First-principles data

| compound | system | theory | result |
|---|---|---|---|
| corundum (Al2O3) | Ru-on-Al substitution, spin-1/2 center with charge 0 and roughly C3 symmetry | HSE06 | net spin magnetization summed over all Al sites 0.01 electrons; net spin magnetization summed over all O sites 0.16 electrons; net spin magnetization summed over all Ru sites 0.83 electrons |
| w-AlN | Ni-on-Al substitution, q = -2, S = 1/2, approximate Cs symmetry | HSE06 | net spin magnetization summed over all Al sites -0.01 electrons; net spin magnetization summed over all N sites 0.04 electrons; net spin magnetization summed over all Ni sites 0.98 electrons |